First-principles data

Within r²SCAN, the (112) surface of TcWSiP (No. 25) is found to have a surface energy of 2.32 J/m2.